Calculated properties

* interstitial H near the interface of Al2O3 on As-terminated In0.5Ga0.5As(001), 1.2 Å into the In0.5Ga0.5As from interface 2, the lower As-terminated (001) face of In0.5Ga0.5As against Al2O3, bonded to 1 As at charge +1, bonded to 1 As at charge -1: HSE06 hybrid DFT (remark: one site in one model; one charge is only metastable; this method missed its lab check) thermodynamic charge transition level ε(+1/0) referenced to the In₀.₅Ga₀.₅As valence band maximum 1.05 eV, (+1/0) charge transition level below the CBM of In₀.₅Ga₀.₅As -0.53 eV, ε(+1/0) − E_VBM, a-Al₂O₃ 4.63 eV, trap level (+1/0) below EC of a-Al₂O₃ 0.81 eV